Calculated properties

compound; space group; case; theory; remark; result
monoclinic Rb₂(OH)Br; No. 11; F_{O}; r²SCAN+rVV10 with HSE06 band edges; -; "transition level ε(1+/1-) measured from the VBM 3.68 eV; transition level ε(1+/1-) measured down from the CBM 1.37 eV"
wurtzite GaN; -; Cd_{Ga}-V_{N} complex; HSE06; -; "metastable transition level ε(2+/1+) measured from the VBM 0.66 eV; metastable transition level ε(2+/1+) measured down from the CBM 2.53 eV; metastable transition level ε(1+/0) measured from the VBM 0.58 eV; metastable transition level ε(1+/0) measured down from the CBM 2.61 eV"
orthorhombic SrRuO₃; No. 20; V_{Sr}[0], lattice site 4a (0.03 0 0), μ_Sr at the Sr-rich limit; r²SCAN; -; formation energy 6.14 eV
orthorhombic BaIn₂Se₄(001) surface; No. 70; top layer half a layer of Ba, then Se, In₂Se₂, Se, Ba and Se, from the bulk band edges; HSE06; -; ionization energy 4.79 eV
orthorhombic ZnGeN2; Pna21; (010) surface, ending in N over ZnGe, from the bulk band edges; r²SCAN; -; electron affinity χ 4.00 eV
monoclinic Ga₂S₃; -; V_{S}, site 4a: 0.2 0.09 0.63; r²SCAN with HSE06 band edges; -; FWHM at 300 K of the luminescence from electron capture by a centre of charge +2 0.61 eV
YWB4; Pbam; self-trapped hole; r²SCAN; no self-trapped carrier was found; E_ST 0.00 eV
Sr2NdSbO6; P21/c; (001) surface, ending in 2 O over NdSb, from the bulk band edges; HSE06; 4f levels left out; electron affinity χ 0.79 eV